Computed values

PET-OMat-S (machine-learned potential) predicts that PtCuZn [I4mm] has an elastic stiffness constant C44 of 91.38 GPa, a Poisson's ratio from the Hill-averaged bulk and shear moduli of 0.365, a longitudinal acoustic velocity (polycrystalline average) of 4.083 km/s, a vt (polycrystal) of 1.883 km/s and an elastic-constant Debye temperature TD of 263.8 K.

GFN1-xTB (tight binding) predicts that Bi3AlSe6 [R3m] has an elastic stiffness constant C44 of 9.06 GPa and a Poisson's ratio from the Hill-averaged bulk and shear moduli of 0.384.

PET-OMat-S+D3(BJ) (machine-learned potential) gives HfZrSnSe6 [P312] an elastic stiffness constant C44 of 14.28 GPa and a Poisson's ratio from the Hill-averaged bulk and shear moduli of 0.261.

hybrid DFT (HSE06) gives Fe4ZrSi3 [P4/mmm] an elastic stiffness constant C44 of 133.8 GPa, a Poisson's ratio from the Hill-averaged bulk and shear moduli of 0.246, a longitudinal acoustic velocity (polycrystalline average) of 7.936 km/s, a vt (polycrystal) of 4.605 km/s and an elastic-constant Debye temperature TD of 677.7 K.

PET-MAD-S 1.6 (machine-learned potential) predicts that CaCAs2 [R-3m] has an elastic stiffness constant C44 of 2.38 GPa and a Poisson's ratio from the Hill-averaged bulk and shear moduli of 0.426.

MACE-MPA-0 (machine-learned potential) gives Sn2CuIn [P4/mmm] an elastic stiffness constant C44 of 8.29 GPa and a Poisson's ratio from the Hill-averaged bulk and shear moduli of 0.448.

PET-OMAD-S (machine-learned potential) gives Mg2Hf2Pd [I4/mmm] an elastic stiffness constant C44 of 57.78 GPa, a Poisson's ratio from the Hill-averaged bulk and shear moduli of 0.296, a longitudinal acoustic velocity (polycrystalline average) of 3.627 km/s, a vt (polycrystal) of 1.953 km/s and an elastic-constant Debye temperature TD of 240.0 K.

PET-MAD-S 1.6 (machine-learned potential) predicts that zinc cyanamide (ZnCN2) [R-3m] has an elastic stiffness constant C44 of 15.20 GPa and a Poisson's ratio from the Hill-averaged bulk and shear moduli of 0.367.

PET-MAD-S 1.6 (machine-learned potential) predicts that Ag2LuGaSe4 [I-4] has an elastic stiffness constant C44 of 13.48 GPa, a Poisson's ratio from the Hill-averaged bulk and shear moduli of 0.401, a longitudinal acoustic velocity (polycrystalline average) of 3.272 km/s, a vt (polycrystal) of 1.328 km/s and an elastic-constant Debye temperature TD of 149.4 K.

PET-MAD-S 1.6 (machine-learned potential) gives Ru2PtIn [I4/mmm] an elastic stiffness constant C44 of 108.9 GPa, a Poisson's ratio from the Hill-averaged bulk and shear moduli of 0.327, a longitudinal acoustic velocity (polycrystalline average) of 4.739 km/s, a vt (polycrystal) of 2.403 km/s and an elastic-constant Debye temperature TD of 322.8 K.

DFT (PBEsol) gives MgRh2In [Fm-3m] an elastic stiffness constant C44 of 98.24 GPa, a Poisson's ratio from the Hill-averaged bulk and shear moduli of 0.287, a longitudinal acoustic velocity (polycrystalline average) of 5.301 km/s, a vt (polycrystal) of 2.900 km/s and an elastic-constant Debye temperature TD of 386.9 K.

DFT (PBEsol) gives Pb3GeSe4 [R-3m] an elastic stiffness constant C44 of 52.04 GPa, a Poisson's ratio from the Hill-averaged bulk and shear moduli of 0.256, a longitudinal acoustic velocity (polycrystalline average) of 3.549 km/s, a vt (polycrystal) of 2.033 km/s and an elastic-constant Debye temperature TD of 225.3 K.

DFT (PBEsol) predicts that chalcopyrite magnesium silicon phosphide [I-42d] has an elastic stiffness constant C44 of 50.03 GPa, a Poisson's ratio from the Hill-averaged bulk and shear moduli of 0.315, a longitudinal acoustic velocity (polycrystalline average) of 7.188 km/s, a vt (polycrystal) of 3.739 km/s and an elastic-constant Debye temperature TD of 453.6 K.

DFT (PBEsol) predicts that SrCAs2 [R-3m] has an elastic stiffness constant C44 of -1.38 GPa.

PET-OMAD-S (machine-learned potential) gives Cs2Sr2BiAs [P4mm] an elastic stiffness constant C44 of 3.57 GPa, a Poisson's ratio from the Hill-averaged bulk and shear moduli of 0.314, a longitudinal acoustic velocity (polycrystalline average) of 2.334 km/s, a vt (polycrystal) of 1.215 km/s and an elastic-constant Debye temperature TD of 114.7 K.

hybrid DFT (HSE06) gives HfCuSn [F-43m] an elastic stiffness constant C44 of 56.84 GPa, a Poisson's ratio from the Hill-averaged bulk and shear moduli of 0.284, a longitudinal acoustic velocity (polycrystalline average) of 4.378 km/s, a vt (polycrystal) of 2.404 km/s and an elastic-constant Debye temperature TD of 295.9 K.